Simulation summary

Compound	Space group	Method	Separation between the STH level and the top of the valence band [eV]	Self-trapping energy for holes [eV]	Depth of the self-trapped hole level on O [eV]
LuBi3O6	R-3, #148	DFT (r2SCAN)	1.21	0.44	0.00